r²SCAN on r²SCAN+rVV10 geometries predicts that the reaction P-O + H2O → P-OH + H-O of one molecule with one P-O bond in BPSG with an atomic ratio B:P:Si = 3:2:14 (modeled as Si28B6P4O75) (one representative 1.56 Å P–O bond in a 147° P–O–Si linkage, with 4 O ligands on the attacked P and 1 P and 1 Si on the leaving O) (remark: barely checked against measurements; the glass is a bond-switching model; other bonds change too; probably about 0.2 eV too low, to judge by coupled cluster on molecules; the highest of 2 saddles; the H passes by way of another atom; includes the molecule's move from another atom, where it may react more easily; a higher saddle may lie on the way) has an activation energy relative to the molecule's lowest-energy state next to the bond of 1.77 eV.
r²SCAN+rVV10 predicts that the etch step (*Si)2(*SiF)GeF + H(g) → (*Si)2GeHF + *SiF• (H• breaking the Ge-Si dimer bond, from the Ge side) on Si0.5Ge0.5(100)-(2×1), with one F on each dimer atom (reactant-state bonds at one Ge centre: r(Ge–F) = 1.74 Å, r(Ge–Si) = 2.40/2.41/2.46 Å, cell area = 1.22 nm²) (remark: this method missed its lab check on barriers; no saddle was found; one random arrangement of the alloy; semilocal DFT tends to lower or remove radicals' barriers) has an Ea from the initial state of the path of 0.00 eV.
r²SCAN+rVV10 gives the reaction OH* + aniline → NHPh* + H2O on OH-covered m-HfO2(-111) (terminal hydroxyls: 2.3 nm⁻², bridging hydroxyls: 2.3 nm⁻²) (slab cell with a surface area of 1.31 nm²) (remark: this method missed its lab check on barriers; a lower path may exist; an unconfirmed saddle) an activation energy Ea referenced to the adsorbed state of 1.17 eV and a transition-state energy relative to the separated reactants of -0.52 eV.
ωB97M-V//r²SCAN+rVV10 predicts that the reaction Si-H* + AlMe3 → Si-AlMe2* + CH4 (ligand exchange on a hydrogen-ended surface) on Si(100)-(2×1), with one H on each dimer atom (1.18 nm² cell) (remark: not checked against measurements) has an Ea (relative to the adsorbed state) of 1.25 eV, a transition-state energy relative to the separated reactants of 0.71 eV, a reverse activation energy from the adsorbed products of 1.59 eV and an Ea,overall incl. desorption (largest energy increase from any state to a later one) of 1.25 eV.
r²SCAN+rVV10 gives the reaction N-H* + CoCp2 → N-Co(C5H5)* + CpH (CoCp2 = bis(cyclopentadienyl)cobalt) on NH2/NH-terminated amorphous Si3N4 (4.3 NH2/nm², 4.3 NH/nm²) (slab cell with a surface area of 1.16 nm²) (remark: this method missed its lab check on barriers; a lower path may exist; a spin crossing wasn't calculated; its edge-sharing tetrahedra may be unusually reactive; one patch of a glass that a learned potential made; the slab has a lower form) an activation energy Ea referenced to the adsorbed state of 1.44 eV and a transition-state energy relative to the separated reactants of 0.70 eV.
r²SCAN+rVV10 gives the etch step (*NH)(*O)2SiF + HF(g) + H2O(g) → (*O)2SiF2···*NH2 + H2O(g) (HF adding across the Si-N back bond, with H2O as the proton's relay; NH in place of one of the site's O neighbours) on α-cristobalite SiO2(101) with 4.9 single silanols per nm² (1.63 nm² cell) (remark: this method missed its lab check on barriers) an activation energy Ea, referenced to the adsorbed state of 0.88 eV, a transition-state energy relative to the separated reactants of -0.41 eV and a reverse activation energy from the adsorbed products of 0.73 eV.
RPBE//r²SCAN+rVV10 predicts that the reaction Si2H6(g) → Si2H5* + H* (dissociative adsorption; Si2H5 goes to the Ge rest atom and H to the Ge adatom) at an adatom and the nearest rest atom (bare Ge and bare Ge) on 2×2 adatom structure of clean Ge(111) (lateral cell area of 1.66 nm²) (remark: r2SCAN+rVV10 missed its lab check on barriers; a lower path may exist) has an Ea (relative to the adsorbed state) of 0.85 eV, a transition-state energy relative to the separated reactants of 1.05 eV, a reverse barrier of 1.25 eV and an energetic span of the reaction path (largest rise from any state to a later one) of 1.05 eV.
RPBE//r²SCAN+rVV10 predicts that the etch step *NH + HCl(g) → Cl (on 1 Ti) + *NH-H (HCl splitting its H-Cl bond; once the site has reacted with 1 HCl) on unpassivated TiN(100) surface (A = 1.16 nm² per surface cell) (remark: not checked against measurements; a barrierless path may exist) has an activation energy Ea, referenced to the adsorbed state of 0.52 eV, a transition-state energy relative to the separated reactants of 0.40 eV and a reverse barrier of 0.55 eV.
r²SCAN+rVV10 gives the reaction O-H* + SiMe2Cl2 → O-SiMe2Cl* + HCl (SiMe2Cl2 = dichlorodimethylsilane) on amorphous Al2O3 film surface with an areal OH density of 7.2/nm² (slab cell with a surface area of 1.11 nm²) (remark: this method missed its lab check on barriers; one patch of a glass that a learned potential made; the slab has a lower form) an activation energy Ea referenced to the adsorbed state of 0.02 eV and a transition-state energy relative to the separated reactants of -0.92 eV.
PBE0-D3(BJ) on r²SCAN+rVV10 geometries gives the reaction Zr-O + H2 → Zr-H + H-O of one molecule with one Zr-O bond in a-ZrO2 (attack on Zr bonded to 7 O, cleaving one typical 2.02 Å bond to O that links 3 Zr, at 107° and 145° to that bond) (remark: barely checked against measurements; a learned potential made the glass; other bonds change too; probably about 0.2 eV too low, to judge by coupled cluster on molecules; the search is unsure in glasses with a metal; includes the molecule's move from another atom, where it may react more easily; the attacked bond doesn't fully break) an activation energy relative to the molecule's lowest-energy state next to the bond of 1.39 eV.
rev-vdW-DF2//r²SCAN+rVV10 gives the reaction MeSO3H → O3SMe* + H* (by O-H scission; MeSO3H = methanesulfonic acid) on pristine Cu(111) (slab cell with a surface area of 0.88 nm²) (remark: r2SCAN+rVV10 missed its lab check on barriers) an activation energy Ea referenced to the adsorbed state of 0.45 eV and a transition-state energy relative to the separated reactants of -0.05 eV.
rev-vdW-DF2//r²SCAN+rVV10 gives the ligand transfer F* + SiCl2(CH3)2 → Cl* + SiFCl(CH3)2, which hands Cl to the added Hf atom (originally bonded to 6 F) on HfF4(100) with a single HfF4 unit added (A = 1.52 nm² per surface cell) (remark: r2SCAN+rVV10 missed its lab check on barriers) an activation energy Ea, referenced to the adsorbed state of 0.65 eV, a transition-state energy relative to the separated reactants of 0.09 eV, a reverse activation energy from the adsorbed products of 0.88 eV and an Ea,overall (largest rise from any state to a later one, incl. desorption) of 0.65 eV.